Simulation summary

| crystal | space group | method | calculated band gap [eV] |
|---|---|---|---|
| CeCsO2F | P4/mmm | HSE06 | 3.59 |